First-principles data

| Formula | Symmetry | Case | Method | Calculated band gap [eV] |
|---|---|---|---|---|
| Cd2SSe | R3m | +1% biaxial strain in the (0001) plane | HSE06@PBE | 1.5 |